With r2SCAN+rVV10 with HSE06 band edges, we obtain for a Ti(10-11)/ScF3(110) stack (remark: this method failed a lab check: a barrier's change between two metals on one substrate) an electron injection barrier of 1.66 eV and a hole injection barrier of 7.13 eV. Calculations on a PdCoO2(01-12)/AgAlO2(10-10) stack with r2SCAN+rVV10 with HSE06 band edges (remark: this method failed a lab check: a barrier's change between two metals on one substrate) yield an electron injection barrier of 1.18 eV and a hole injection barrier of 1.69 eV. With r2SCAN+rVV10 with HSE06 band edges, we obtain for a TiSi(110)/cubic C(100) stack (remark: this method failed a lab check: a barrier's change between two metals on one substrate) an electron injection barrier of 4.04 eV and a hole injection barrier of 1.27 eV. With r2SCAN with HSE06 band edges, we obtain for AuGa2 on In2AsP(110) (remark: this method failed a lab check: a barrier's change between two contacts on one III–V crystal; this method failed a lab check: a barrier's change between two nitrides or other such compounds on Si or Ge) an electron injection barrier of 0.00813 eV and a hole injection barrier of 0.743 eV. With r2SCAN+rVV10 with HSE06 band edges, we obtain for the TiSe2/ML PtTe2 junction (remark: this method failed a lab check: a barrier's change between two contacts, against spectra) an electron injection barrier of 0.977 eV and a hole injection barrier of -0.326 eV. Calculations on Ru(0001) on Al2O3(11−20) (corundum structure) with r2SCAN+rVV10 with HSE06 band edges yield an electron injection barrier of 3.60 eV. With r2SCAN+rVV10 with HSE06 band edges, we obtain for a Nb3Pt(100)/CaO(100) stack (remark: this method failed a lab check: a barrier's change between two metals on one substrate) an electron injection barrier of 1.47 eV and a hole injection barrier of 3.84 eV. Calculations on Rh(001) on SrHfO3(001) (orthorhombic perovskite structure) with r2SCAN+rVV10 with HSE06 band edges yield an electron injection barrier of 2.34 eV. With r2SCAN+rVV10 with HSE06 band edges, we obtain for a Ta2AlC(0001)/Li3Sb(110) stack, coincidence cell 3 (remark: this method failed a lab check: a barrier's change between two metals on one substrate) an electron injection barrier of 0.0815 eV and a hole injection barrier of 0.947 eV. With r2SCAN+rVV10 with HSE06 band edges, we obtain for a PtCoO2(0001)/Mg2V2O7(010) stack (remark: this method failed a lab check: a barrier's change between two metals on one substrate) an electron injection barrier of 0.848 eV and a hole injection barrier of 3.37 eV. Calculations on P42/mnm IrO2(100) on C2/c Lu2SiO5(20-1) with r2SCAN+rVV10 with HSE06 band edges (remark: this method failed a lab check: a barrier's change between two metals on one substrate) yield an electron injection barrier of 4.46 eV and a hole injection barrier of 2.05 eV. With r2SCAN+rVV10 with HSE06 band edges, we obtain for an Al(100)/KZnF3(100) stack (remark: this method failed a lab check: a barrier's change between two metals on one substrate) an electron injection barrier of 1.94 eV and a hole injection barrier of 4.44 eV.